Simulation summary

YSi2TaO8 (I-4m2) by SevenNet-l3i5 (machine-learned potential) → B0 206 GPa
CoSbO4 (I-4m2), (100) biaxial strain, ε = -0.8% by DFT (LDA) (remark: doubtful) → maximum site-projected spin moment 0.541 Bohr magnetons
Ga2AlAsSb2 (P3m1) by DFT-PBEsol → average volume per atom 27 Å³/atom
Ga3SbBi2 (P3m1) by DFT-PBE → E_form 0.0 eV atom⁻¹
GaAl5P5Sb (Cm) by GFN1-xTB (tight binding) → lowest zone-centre optic mode frequency (negative when imaginary) 39.31 cm^-1
beta-Sn3N4 (P63/m) by DFT (r2SCAN) → calculated Eg^dir 0.532 eV; vs measured: Sn3N4 (γ, spinel, Fd-3m): band gap = 1.55 eV
Sc4Co7Ge6 (Im-3m), +0.8% [111] uniaxial strain by DFT (LDA) → a 7.672 Å, density 7.562 g/cm³, average nearest-neighbor distance ⟨dNN⟩ 2.454 Å, smallest first-neighbour distance of germanium 2.373 Å, longest Ge bond length in the first coordination shell 2.430 Å, average strain perpendicular to the loading direction -0.177 %; vs measured: unstrained Sc4Co7Ge6 (U4Re7Si6 type, Im-3m): a = 7.85 Å
NiSe (nickel selenide), two-dimensional (2D) nanosheet, biaxial strain ε∥ = +2% by DFT-PBEsol (remark: without LO-TO splitting) → highest optical phonon frequency at Γ 265 cm^-1